Computed values

| formula | case | method | remark | NQCC C_Q for Ga-71 [MHz] | quadrupolar asymmetry |
|---|---|---|---|---|---|
| melt-quenched amorphous InGaZnO4 (quench rate 270 K/ps) | Ga atom (bonded to 4 O; 3.78 Å from the defect) at interstitial H (charge -1; as H on metal; nearest metals Ga at 1.7 Å, In at 2.0 Å, In at 2.7 Å, Ga at 3.1 Å and Ga at 3.1 Å) | r2SCAN | such values missed their lab check; a learned potential made the glass; usually not the lowest form at this charge; the sign means little, as η is near 1 | 12.8 | 0.95 |